Computed values

Q: What does r2SCAN0 give for ordered In₀.₅Ga₀.₅Te₀.₅S₂.₅ (P1, #1) (remark: doubtful: it includes the strain energy of another functional's geometry)?
A: The mixing energy relative to In₂TeS₅ and Ga₂TeS₅ in the P1 structure is -0.979 meV atom⁻¹.